## amorphous-phase InGaZnO<sub>4</sub>, H atom (of a hydroxyl; nearest O at 0.971 and 2.39 Å; its O has Zn at 2.05 Å (which has 4 O), Zn at 2.09 Å (5 O), In at 2.28 Å (6 O)) at interstitial H (charge +1; as a hydroxyl; nearest metals Zn at 2.3 Å, Zn at 2.3 Å, Zn at 2.5 Å, In at 2.6 Å and Ga at 2.9 Å)
HSE06 on r²SCAN geometries results
remark: such values missed their lab check, which had only other elements; a learned potential made the glass
²H C_Q: 0.289 MHz
electric field gradient asymmetry parameter: 0.02

## amorphous multicomponent oxide with In, Ga and Zn cations in a mole ratio of 1:4:1, H atom (neighbours Ga at 1.62 Å (which has 3 O), Ga at 2.15 Å (2 O); nearest O at 2.58 and 2.76 Å) at an O vacancy holding one H (charge -1; as H on metal; the missing O was bonded to 3 Ga; nearest metals Ga at 1.8 Å, Ga at 2.2 Å, Ga at 2.4 Å, Ga at 2.8 Å and Zn at 3.2 Å)
LAK on r²SCAN geometries results
remark: such values missed their lab check, which had only other elements; a learned potential made the glass; it may ionize in a larger cell; metals trap two of the electrons, and in HSE06 such forms are almost never as stable as charge +1
²H C_Q: 0.062 MHz
electric field gradient asymmetry parameter: 0.28

## amorphous multicomponent oxide with In, Ga and Zn cations in a mole ratio of 10:1:1, H atom (neighbours In at 1.77 Å (which has 3 O), In at 2.04 Å (5 O); nearest O at 2.48 and 2.78 Å) at an O vacancy holding two H (charge +2; as one H on metal and a hydroxyl; the missing O was bonded to 3 In; nearest metals In at 1.8 Å, In at 2.3 Å, In at 2.3 Å, In at 3.2 Å and In at 3.6 Å)
LAK on r²SCAN geometries results
remark: such values missed their lab check, which had only other elements; a learned potential made the glass
²H C_Q: 0.069 MHz
electric field gradient asymmetry parameter: 0.32

## amorphous multicomponent oxide with In, Ga and Zn cations in a mole ratio of 2:1:1, H atom (of a hydroxyl; nearest O at 0.966 and 2.40 Å; its O has Ga at 1.89 Å (which has 4 O), In at 2.22 Å (6 O)) at interstitial H (charge +1; as a hydroxyl; nearest metals Ga at 2.5 Å, In at 2.7 Å, In at 3.0 Å, In at 3.3 Å and Zn at 3.5 Å)
DFT (r2SCAN) results
remark: such values missed their lab check, which had only other elements; a learned potential made the glass
²H C_Q: 0.298 MHz
electric field gradient asymmetry parameter: 0.04

## amorphous indium zinc oxide with an atomic In:Zn ratio of 5:1, H atom (neighbours Zn at 1.65 Å (which has 3 O), In at 1.90 Å (4 O); nearest O at 2.49 and 2.53 Å) at interstitial H (charge -1; as H on metal; nearest metals Zn at 1.6 Å, In at 1.9 Å, In at 2.9 Å, Zn at 3.1 Å and In at 3.5 Å)
HSE06 on r²SCAN geometries results
remark: such values missed their lab check, which had only other elements; a learned potential made the glass; usually not the lowest form at this charge
²H C_Q: 0.053 MHz
electric field gradient asymmetry parameter: 0.69

## amorphous gallium zinc oxide with an atomic Ga:Zn ratio of 5:1, H atom (of a hydroxyl; nearest O at 0.974 and 2.06 Å; its O has Ga at 1.88 Å (which has 4 O), Ga at 1.99 Å (5 O)) at an O vacancy holding two H (charge +2; as one H on metal and a hydroxyl; the missing O was bonded to 3 Ga; nearest metals Ga at 1.8 Å, Ga at 1.9 Å, Ga at 2.2 Å, Ga at 3.4 Å and Ga at 3.7 Å)
HSE06 on r²SCAN geometries results
remark: such values missed their lab check, which had only other elements; a learned potential made the glass
²H C_Q: 0.269 MHz
electric field gradient asymmetry parameter: 0.06

## amorphous multicomponent oxide with In, Ga and Zn cations in a mole ratio of 3:1:2, H atom (neighbours In at 1.79 Å (which has 4 O), In at 2.06 Å (5 O); nearest O at 2.52 and 2.55 Å) at interstitial H (charge -1; as H on metal; nearest metals In at 1.8 Å, In at 2.1 Å, Zn at 2.6 Å, Ga at 3.1 Å and In at 3.2 Å)
HSE06 on r²SCAN geometries results
remark: such values missed their lab check, which had only other elements; a learned potential made the glass; usually not the lowest form at this charge
²H C_Q: 0.056 MHz
electric field gradient asymmetry parameter: 0.31

## amorphous multicomponent oxide with In, Ga and Zn cations in a mole ratio of 3:1:1, H atom (of a hydroxyl; nearest O at 0.979 and 1.87 Å; its O has In at 2.12 Å (which has 5 O), In at 2.31 Å (6 O)) at interstitial H (charge +1; as a hydroxyl; nearest metals In at 2.5 Å, Ga at 2.6 Å, In at 2.7 Å, In at 2.7 Å and In at 2.8 Å)
HSE06 on r²SCAN geometries results
remark: such values missed their lab check, which had only other elements; a learned potential made the glass
²H C_Q: 0.251 MHz
electric field gradient asymmetry parameter: 0.03

## amorphous In-Ga-Zn oxide (In:Ga:Zn = 2:2:1), H atom (of a hydroxyl; nearest O at 1.004 and 1.61 Å; its O has Ga at 1.83 Å (which has 4 O), In at 2.16 Å (6 O)) at interstitial H (charge +1; as a hydroxyl; nearest metals Ga at 2.3 Å, Ga at 2.5 Å, Ga at 2.6 Å, In at 2.7 Å and In at 3.5 Å)
HSE06 on r²SCAN geometries results
remark: such values missed their lab check, which had only other elements; a learned potential made the glass; includes a lasting rearrangement of the glass
²H C_Q: 0.180 MHz
electric field gradient asymmetry parameter: 0.09

## amorphous multicomponent oxide with In, Ga and Zn cations in a mole ratio of 1:1:2, H atom (of a hydroxyl; nearest O at 0.966 and 2.81 Å; its O has Zn at 2.05 Å (which has 5 O), Zn at 2.06 Å (4 O), In at 2.37 Å (5 O)) at interstitial H (charge +1; as a hydroxyl; nearest metals Zn at 2.5 Å, Zn at 2.6 Å, In at 2.8 Å, Zn at 2.8 Å and Zn at 2.9 Å)
LAK on r²SCAN geometries results
remark: such values missed their lab check, which had only other elements; a learned potential made the glass
²H C_Q: 0.308 MHz
electric field gradient asymmetry parameter: 0.01

## amorphous gallium zinc oxide with an atomic Ga:Zn ratio of 2:1, H atom (neighbours Ga at 1.73 Å (which has 4 O), Ga at 1.83 Å (4 O); nearest O at 2.50 and 2.53 Å) at an O vacancy holding two H (charge +2; as one H on metal and a hydroxyl; the missing O was bonded to 3 Ga; nearest metals Ga at 1.6 Å, Ga at 2.0 Å, Ga at 2.3 Å, Zn at 3.1 Å and Ga at 3.2 Å)
HSE06 on r²SCAN geometries results
remark: such values missed their lab check, which had only other elements; a learned potential made the glass
²H C_Q: 0.060 MHz
electric field gradient asymmetry parameter: 0.29

## amorphous multicomponent oxide with In, Ga and Zn cations in a mole ratio of 1:2:1, H atom (neighbours Zn at 1.74 Å (which has 3 O), In at 1.94 Å (5 O); nearest O at 2.57 and 2.69 Å) at an O vacancy holding one H (charge +1; as H on metal; the missing O was bonded to 1 In, 2 Ga and 1 Zn; nearest metals Zn at 1.9 Å, In at 2.0 Å, Ga at 2.4 Å, Ga at 2.9 Å and Ga at 3.2 Å)
LAK on r²SCAN geometries results
remark: such values missed their lab check, which had only other elements; a learned potential made the glass; includes a lasting rearrangement of the glass
²H C_Q: 0.045 MHz
electric field gradient asymmetry parameter: 0.51